First-principles data

Crystal; Symmetry; Case; Theory; Remark; Result
antiferrodistortive SrTiO3; -; point defect Re_{Ti}, charge +1, spin 1, about C1 symmetry, nucleus: Ti with 6 O at 1.90 to 2.00 Å, 3.91 Å from the atom with the most spin; PBEsol on HSE06 geometries; "not checked against measurements; some of the distortion may be the host's own"; e²qQ/h of ⁴⁷Ti -3.60 MHz
beta-Ga2O3; C2/m; F on O's site next to Ti on Ga's site, charge +1, spin 1/2, on the O site with 3 Ga at a mean 1.91 Å and the Ga site with 6 O at a mean 2.00 Å, about C1 symmetry, nucleus: Ti with 5 O at 1.95 to 2.14 Å and 1 F at 2.14 Å, part of the defect and with the most spin; hybrid DFT (HSE06); not checked against measurements; "e²qQ/h of ⁴⁷Ti -32.3 MHz; quadrupole asymmetry parameter 0.56"
anatase (TiO2); -; point defect Ni_{Ti}, charge +1, spin 1/2, about Cs symmetry, nucleus: Ti with 6 O at 1.81 to 2.17 Å, 2.17 Å from the atom with the most spin; DD-PBE0 on HSE06 geometries; "not checked against measurements; a lower, rearranged state exists"; e²qQ/h of ⁴⁷Ti 31.0 MHz
MgO; -; point defect Ti_{Mg}, charge 0, spin 1, about C2h symmetry, nucleus: Ti with 6 O at 2.14 to 2.19 Å, part of the defect and with the most spin; r2SCAN on HSE06 geometries; not checked against measurements; e²qQ/h of ⁴⁷Ti -36.4 MHz
wurtzite AlN; P63mc; Ti on Al's site next to Zr on Al's site, charge 0, spin 1, about Cs symmetry, nucleus: Ti with 4 N at 1.99 to 2.10 Å, part of the defect and with the most spin; hybrid DFT (HSE06); "not checked against measurements; the ground state is unsure"; "e²qQ/h of ⁴⁷Ti 20.7 MHz; quadrupole asymmetry parameter 0.54"
monoclinic HfO2; -; N_{i}-Ti_{Hf} associate, charge 0, spin 1/2, about C1 symmetry, nucleus: Ti with 7 O at 1.94 to 2.54 Å and 1 N at 2.04 Å, part of the defect, 2.04 Å from the atom with the most spin; PBEsol on HSE06 geometries; "not checked against measurements; this charge is never the stable one"; e²qQ/h of ⁴⁷Ti 39.3 MHz
hafnon (HfSiO4); -; point defect Ti_{Hf}, charge -1, spin 1/2, about D2d symmetry, nucleus: Ti with 8 O at 2.12 to 2.27 Å, part of the defect and with the most spin; DD-PBE0 on HSE06 geometries; not checked against measurements; e²qQ/h of ⁴⁷Ti 81.3 MHz